Computed values

Formula  Space group  System  Theory  Remark  Volume [Å³ per atom]
tetragonal CrNi3Tl2Se4  P-4m2, #115  uniaxial [001] strain of +1%  SevenNet-0 (machine-learned potential)  doubtful: it relaxed to a cell whose proportions differ from the given one's by over 8%  20.6
hexagonal HfTe2  P6_3/mmc, #194  -  rev-vdW-DF2  -  30.3